DFT results

ordered Mg0.5Cd0.25Zn0.25Te in R3m, neutral Mg_{Cd}, 32-atom cell, from the pure elements / MACE-MPA-0 (machine-learned potential) / formation energy -0.83 eV
CsRbTlBi, (010) film, about 9 Å thick (on the ordered crystal's own axes), with K for the outermost Rb / DFT (PBEsol) / mean distance to the nearest neighbour 3.338 Å / height between the outermost atoms 8.099 Å / distance from a replaced site to the nearest atom of the rest of the film 3.370 Å